formula  case  method  remark  result
amorphous Ga-Zn oxide (Ga:Zn = 1:5)  78 O atoms, defect-free, quenched sample 5  HSE06 on r2SCAN geometries  such values missed their lab check; a learned potential made the glass  mean size of the quadrupole coupling C_Q of ¹⁷O (over all) 3.20 MHz; mean size of the quadrupole coupling C_Q of ¹⁷O (over the 22 bonded to 3 metals) 4.65 MHz; mean size of the quadrupole coupling C_Q of ¹⁷O (over the 54 bonded to 4 metals) 2.63 MHz
amorphous In-Ga-Zn oxide (In:Ga:Zn = 10:1:1)  105 O atoms, defect-free, quenched sample 6  HSE06 on r2SCAN geometries  such values missed their lab check; a learned potential made the glass  mean size of the quadrupole coupling C_Q of ¹⁷O (over all) 3.23 MHz; mean size of the quadrupole coupling C_Q of ¹⁷O (over the 36 bonded to 3 metals) 4.52 MHz; mean size of the quadrupole coupling C_Q of ¹⁷O (over the 69 bonded to 4 metals) 2.56 MHz
amorphous ternary oxide containing indium and zinc in a mole ratio of 5 to 1  102 O atoms, defect-free quenched configuration #3  HSE06 on r2SCAN geometries  such values missed their lab check; a learned potential made the glass  mean size of the quadrupole coupling C_Q of ¹⁷O (over all) 3.02 MHz; mean size of the quadrupole coupling C_Q of ¹⁷O (over the 27 bonded to 3 metals) 4.55 MHz; mean size of the quadrupole coupling C_Q of ¹⁷O (over the 73 bonded to 4 metals) 2.47 MHz
amorphous ternary oxide containing gallium and zinc in a mole ratio of 5 to 1  102 O atoms, defect-free quenched configuration #5  r²SCAN  such values missed their lab check; a learned potential made the glass  mean size of the quadrupole coupling C_Q of ¹⁷O (over all) 5.01 MHz; mean size of the quadrupole coupling C_Q of ¹⁷O (over the 89 bonded to 3 metals) 5.28 MHz; mean size of the quadrupole coupling C_Q of ¹⁷O (over the 11 bonded to 4 metals) 2.85 MHz
amorphous ternary oxide containing indium and zinc in a mole ratio of 1 to 5  78 O atoms, defect-free quenched configuration #6  r²SCAN  such values missed their lab check; a learned potential made the glass  mean size of the quadrupole coupling C_Q of ¹⁷O (over all) 2.55 MHz; mean size of the quadrupole coupling C_Q of ¹⁷O (over the 8 bonded to 3 metals) 3.52 MHz; mean size of the quadrupole coupling C_Q of ¹⁷O (over the 69 bonded to 4 metals) 2.45 MHz